Crystal & Functional & Remark & Thermodynamic threshold energy at 0 K [eV] \\
\hline
gas-phase DEA reaction SiClBr2I + e⁻ → SiBr2I + Cl⁻ & PBE0-D3(BJ)//ωB97X-D3(BJ) & not checked against measurements & 0.79 \\